Simulation summary

Within HSE06@PBE, trigonal GaAl₂PAs₂ [P3m1, #156] (at 3 gigapascals) is found to have a calculated band gap of 1.90 eV. monoclinic Pd₂CoPtGe₄ [Pm, #6] was studied in PBEsol, where its calculated band gap equals 0.00 eV. Within revTPSS, MgCdTe2 [P3m1] is found to have a calculated smallest direct gap of 1.607 eV. Within PBE, monoclinic Hf₂S₃O [P2₁, #4] ((001) in-plane biaxial strain of -1.2%) is found to have a volume of 18.9 Å³ per atom.